beta-PbO₂, electron transport | HSE06+SOC | thermoelectric power (TEP) at 900 K with doping of 1e+18 per cubic centimetre -32 μV/K | thermoelectric power (TEP) at 900 K with doping of 1e+19 per cubic centimetre -43 μV/K | thermoelectric power (TEP) at 900 K with doping of 1e+20 per cubic centimetre -61 μV/K